Formula & Functional & Remark & Distance to the nearest W atom (at its lowest site) [Å] & Height above the clean surface's outermost atom (at its lowest site) [Å] & Bader charge (at its lowest site) [e] & Magnitude of its Hirshfeld spin moment (at its lowest site) [μB] \\
\hline
a single Cu adatom on W(110) with Bi in a quarter of its top layer & r²SCAN+rVV10 & the adatom is metastable, as it's lower once it enters or rearranges the surface; the added element's arrangement is assumed & 2.57 & 0.76 & -0.27 & 0.00 \\